DFT results

Formula	Symmetry	Functional	Elastic constant C33 [GPa]	Elastic constant C44 [GPa]
Cd₂HgS₂Se	P3m1	GGA-PBE	81.93	13.81